When Tl6NbAsSe8 in P-43m, cubic (biaxially strained by -3% in the (001) plane) is calculated with PET-OMAD-S (machine-learned potential), the strain energy Es is 7.518 meV atom⁻¹ and the average in-plane stress (σxx + σyy)/2 (tensile > 0) is -1.503 GPa.